gaseous GaClI2, name: chlorodiiodogallium by ωB97M-V//ωB97X-D3(BJ) → I 5p character of the excess-electron orbital in the relaxed anion 33 %, Ga 4s character of the excess-electron orbital in the relaxed anion 32 %, Ga 4p character of the excess-electron orbital in the relaxed anion 19 %, Cl 3p character of the excess-electron orbital in the relaxed anion 9 %, residual weight of the relaxed anion's extra-electron orbital after projecting out the occupied free-atom shells 7 %, rms radius of the added electron's orbital at the anion equilibrium geometry 2.4 Å
gaseous SnH2I2, name: dihydridodiiodotin by ωB97M-V//ωB97X-D3(BJ) → I 5p character of the excess-electron orbital in the relaxed anion 41 %, Sn 5p character of the excess-electron orbital in the relaxed anion 31 %, Sn 5s character of the excess-electron orbital in the relaxed anion 20 %, H 1s character of the excess-electron orbital in the relaxed anion 4 %, rms radius of the added electron's orbital at the anion equilibrium geometry 2.6 Å
gaseous SiBrI2, name: bromodiiodosilyl radical by ωB97M-V//ωB97X-D3(BJ) → I 5p character of the excess-electron orbital in the relaxed anion 37 %, Si 3p character of the excess-electron orbital in the relaxed anion 26 %, Si 3s character of the excess-electron orbital in the relaxed anion 24 %, Br 4p character of the excess-electron orbital in the relaxed anion 12 %, rms radius of the added electron's orbital at the anion equilibrium geometry 2.4 Å
gaseous GeFI3, name: fluorotriiodogermane by ωB97M-V//ωB97X-D3(BJ) → I 5p character of the excess-electron orbital in the relaxed anion 63 %, Ge 4s character of the excess-electron orbital in the relaxed anion 27 %, Ge 4p character of the excess-electron orbital in the relaxed anion 5 %, rms radius of the added electron's orbital at the anion equilibrium geometry 2.8 Å
gaseous CFI2, name: fluorodiiodomethyl radical by ωB97M-V//ωB97X-D3(BJ) → I 5p character of the excess-electron orbital in the relaxed anion 44 %, C 2p character of the excess-electron orbital in the relaxed anion 29 %, C 2s character of the excess-electron orbital in the relaxed anion 18 %, F 2p character of the excess-electron orbital in the relaxed anion 6 %, rms radius of the added electron's orbital at the anion equilibrium geometry 2.1 Å
gaseous PbI3, name: lead triiodide by ωB97M-V//ωB97X-D3(BJ) → I 5p character of the excess-electron orbital in the relaxed anion 70 %, Pb 6s character of the excess-electron orbital in the relaxed anion 15 %, Pb 6p character of the excess-electron orbital in the relaxed anion 14 %, rms radius of the added electron's orbital at the anion equilibrium geometry 2.8 Å
gaseous [InI3]2, name: indium triiodide dimer by ωB97M-V//ωB97X-D3(BJ) → I 5p character of the excess-electron orbital in the relaxed anion 45 %, In 5s character of the excess-electron orbital in the relaxed anion 38 %, In 5p character of the excess-electron orbital in the relaxed anion 13 %, residual weight of the relaxed anion's extra-electron orbital after projecting out the occupied free-atom shells 4 %, rms radius of the added electron's orbital at the anion equilibrium geometry 2.7 Å
gaseous SnClI3, name: chlorotriiodotin by ωB97M-V//ωB97X-D3(BJ) → I 5p character of the excess-electron orbital in the relaxed anion 57 %, Sn 5s character of the excess-electron orbital in the relaxed anion 31 %, Cl 3p character of the excess-electron orbital in the relaxed anion 4 %, rms radius of the added electron's orbital at the anion equilibrium geometry 2.9 Å